r2SCAN+rVV10 run on polar orthorhombic (Pca21) HfO2 with Ba on 3.12% of the cation sites and compensating vacancies on 1.56% of the O sites, (001) film at -2% biaxial strain, one quasi-random Hf31BaO63 cell finished: mean Ba charge state from Bader partitioning, positive for electron loss = 1.52 e, mean Hf charge state from Bader partitioning, positive for electron loss = 2.72 e, mean O charge state from Bader partitioning, positive for electron loss = -1.36 e
r2SCAN+rVV10 run on P42/nmc tetragonal Hf0.5Zr0.5O2, Ba on 3.12% of cation sites, compensating O vacancies on 1.56% of O sites, lattice-matched to the polar phase's (111) plane under 0% biaxial strain, own minimum-energy orientation, cation disorder from a single Zr16Hf15BaO63 SQS (remark: the tetragonal cell is distorted, and is tetragonal only on average) finished: mean Ba charge state from Bader partitioning, positive for electron loss = 1.55 e, mean Hf charge state from Bader partitioning, positive for electron loss = 2.73 e, mean Zr charge state from Bader partitioning, positive for electron loss = 2.70 e, mean O charge state from Bader partitioning, positive for electron loss = -1.36 e